First-principles data

Task: estimate the PBE0-D3(BJ)//ωB97X-D3(BJ) result for the gas-phase ion-pair formation e⁻ + InMe(vinyl) → InMe⁺ + C2H3⁻ + e⁻ (remark: not checked against measurements).
Answer: thermochemical threshold energy at 0 K 8.21 eV

Task: estimate the r2SCAN result for an O atom (bonded to 2 In and 1 Ga; 2.67 Å from the defect) at interstitial H (charge -1; as a hydroxyl; nearest metals Zn at 2.6 Å, Zn at 2.7 Å, In at 2.7 Å, Ga at 3.1 Å and Ga at 3.3 Å) in amorphous InGaZnO4 (remark: such values missed their lab check; a learned potential made the glass; metals trap two of the electrons, and in HSE06 such forms are almost never as stable as charge +1; includes a lasting rearrangement of the glass).
Answer: quadrupole coupling C_Q of ¹⁷O 5.35 MHz and field-gradient asymmetry η 0.38

Q: What does r2SCAN+rVV10 give for H2 adsorbed on a full inhibitor layer of HCOOH (bound by HCOOH + NH2* → CHO2* + NH3; 4.3 per nm²) on a-Si3N4 with an areal density of 4.3 per nm² for NH2 and 4.3 per nm² for NH (1.16 nm² surface unit cell) (remark: one patch of a glass that a learned potential made; the slab has a lower form)?
A: The shortest distance from the molecule's H to the surface's Si is 3.33 Å and the net Bader charge of the adsorbed molecule is 0.00 e.

Task: estimate the ωB97M-V/SMD//B3LYP-D4 result for the aqueous cleavage of the Si-O bond of Si(CH3)3-OSi(OH)3 (a cluster model of a silylated oxide or low-k film) by HF with acetic acid (3 further explicit waters, etchant at 1 mol/L, its parts already together, associative path) (remark: this method missed its lab check).
Answer: electronic energy of the reactant complex relative to the separated reactants -47.4 kJ/mol, electronic energy of the first transition state relative to the separated reactants (Si-F forms and 2 H transfers) 27.7 kJ/mol, electronic energy of the intermediate relative to the separated reactants (adduct) 22.6 kJ/mol, electronic energy of the second transition state relative to the separated reactants (Si-O breaks and 3 H transfers) 29.3 kJ/mol and electronic energy of the product complex relative to the separated reactants -54.9 kJ/mol

Q: What does r2SCAN give for a Zn atom (neighbours O at 2.00, 2.01, 2.01 and 2.02 Å; nearest metal Zn at 3.09 Å; 4.97 Å from the defect) at an O vacancy (charge +1; the missing O was bonded to 1 Ga and 3 Zn; nearest metals Ga at 1.7 Å, Zn at 1.8 Å, Zn at 2.6 Å, Zn at 2.6 Å and Zn at 3.5 Å) in amorphous oxide of Ga and Zn in the atomic ratio 1:2 (remark: a learned potential made the glass; this form is never the stable one in HSE06)?
A: The net s spin on the atom (in its PAW sphere) is 0.003 electrons, the net p spin on the atom (in its PAW sphere) is 0.003 electrons and the net d spin on the atom (in its PAW sphere) is 0.002 electrons.

Task: estimate the PBE0-D3(BJ) result for the gas-phase reaction RuBr3 + NH3 → RuBr2(NH2) + HBr (remark: not checked against measurements; the saddle lies below the separated products; the products need a change of spin; the barrier from the reactants' complex may be much higher).
Answer: activation enthalpy at 298 K (one step, from separated reactants) 53.4 kJ/mol and activation entropy at 298 K and 1 bar (one step, from separated reactants) -135 J/(mol K)

Q: What does ωB97M-V with measured sublimation enthalpies and rev-vdW-DF2's formation energy of the solid give for the reaction TiBr4(g) + 7/3 Al(CH3)2Cl(g) + 7/2 H2(g) → TiAl(s) + 4/3 AlBr3(g) + 14/3 CH4(g) + 7/3 HCl(g) (remark: this method missed its lab check)?
A: The reaction enthalpy at 298 K is -1.06 eV.

Task: estimate the LDA on r2SCAN geometries result for the four-layer cubic inclusion on (0001) in CdS in #186 (both interfaces combined).
Answer: step in an electron's potential energy across the fault (going towards the cation face) -0.122 eV

Task: estimate the PBE0-D3(BJ)//ωB97X-D3(BJ) result for neutral loss of SH on electron ionization of gaseous SiCl3(SH) (products: SiCl3⁺ + SH + 2 e⁻) (remark: not checked against measurements).
Answer: thermochemical threshold energy at 0 K 11.66 eV

Q: What does LAK on r2SCAN geometries give for an O atom (bonded to 4 In at 2.15 to 2.34 Å) in amorphous In2O3 (defect-free, quenched sample 3) (remark: such values missed their lab check; a learned potential made the glass)?
A: The quadrupole coupling C_Q of ¹⁷O is 1.69 MHz.

Q: What does r2SCAN+rVV10 give for antipolar orthorhombic (Pbca) HfO2 with Zr on 50% of the cation sites (stress-free, one quasi-random Hf16Zr16O64 cell)?
A: The mean Bader charge of Zr is 2.69 e, the mean Bader charge of Hf is 2.73 e and the mean Bader charge of O is -1.36 e.

Q: What does r2SCAN + transition-state theory with r2SCAN vibrations give for a native Cu interstitial (Cu_i) in Cu3Al in #59 (a < b setting) (remark: this method missed its lab check on diffusion in compounds)?
A: The log10 of the defect's own diffusion coefficient in cm²/s at 300 °C (along c) is -3.4.

Q: What does r2SCAN give for 3C-SiC (F-43m) at a substitutional Ga doping level of 4.5×10²⁰/cm³ (0.926% of Si sites) (without spin-orbit coupling, periodic arrangement of neutral dopant atoms, undoped bulk r2SCAN cell dimensions) (remark: not checked against measurements)?
A: The Fermi level below the valence band edge (undoped host with as many holes in rigid bands) is 0.066 eV and the density of states at the Fermi level (undoped host with as many holes in rigid bands) is 9.5e+21 per eV per cm³.

Q: What does RPBE//r2SCAN+rVV10 give for the reaction H* + H* → H2(g) (recombinative desorption) at neighbouring atoms of two dimers in one row (Si-H and Si-H) on otherwise clean Si(001) 2×1 surface with one substitutional As atom dimerised with the first atom (surface cell area 2.36 nm²) (remark: r2SCAN+rVV10 missed its lab check on barriers; a bare dimer is flat rather than buckled in some state)?
A: The activation barrier is 2.05 eV and the reverse barrier (from the adsorbed products) is 0.09 eV.

Q: What does r2SCAN-D4//ωB97X-D3(BJ) give for the gas-phase dissociative ionization e⁻ + Al(CH2Ph)Cl2 → AlCl2 + CH2Ph⁺ + 2 e⁻ (remark: not checked against measurements)?
A: The thermochemical threshold energy at 0 K is 10.06 eV.

Q: What does rev-vdW-DF2 give for the elementary step AlH(CH3)2Br* + TaBr4* → Al(CH3)2Br* + TaHBr4* on Al-terminated Al3Ta(110) (remark: this method puts whole depositions too far uphill)?
A: The reaction energy (each species adsorbed separately) is 0.01 eV.